Computed values

According to GGA-PBEsol, Ba$_2$Ag$_2$CSe in P$\bar{6}$m2 has a unit cell dimension a of 4.355 Å, a lattice constant c of 8.896 Å, a density ρ of 6.607 g/cm³ and an average nearest-neighbour interatomic distance of 2.721 Å.